| crystal | symmetry | functional | absorption cross section per unit volume of a small sphere in water from 400 to 700 nm [μm²/μm³] | absorption cross section per unit volume of a small sphere in water from 700 to 1350 nm [μm²/μm³] |
|---|---|---|---|---|
| Rh5NiCo2 | I4/mmm | r2SCAN | 8.9 | 2.3 |